Computed values

r2SCAN+rVV10 run on Al3BC in P63/mmc finished: magnetic moment per atom = 0.00 μB/atom
PBE0 run on Mg2ZnTeO6 in P1 finished: magnetic moment per atom = 0.00 μB/atom
DFT (r2SCAN) run on ZnZr3 in P4/mmm finished: magnetic moment per atom = 0.00 μB/atom
DFT (PBE) run on MnPt2 in Immm finished: magnetic moment per atom = 0.00 μB/atom